DFT results

EuRuO₄ (Pbcn, orthorhombic); r²SCAN; electron DOS effective mass: 15 mₑ; conduction-band effective DOS at room temperature: 1.4e+21 per cm³; separation between the lowest conduction band and the next one of the same spin: 0.00 eV; hole eff. mass: 7.3 mₑ; density of states effective mass of holes: 8.9 mₑ; effective valence band density of states (300 K): 6.7e+20 per cm³